Calculated properties

monoclinic BaSrGe4Sb4 (P2/m, no. 10) by LDA (remark: doubtful: it includes the strain energy of another functional's geometry) -> energy of mixing from SrGe2Sb2 and BaGe2Sb2 in the R-3m structure 0.286 meV/atom